First-principles data

Compound, Space group, Functional, E_form [eV/atom]
Sc3Y2N5, I4/mmm, DFT-PBE, -1.76